orthorhombic Cs2SiAsP in Ima2
functional: r2SCAN+D4
remark: doubtful: it includes the strain energy of another functional's geometry
Cs2SiP2–Cs2SiAs2 mixing energy (Ibam endmembers as reference): 2.458 meV atom⁻¹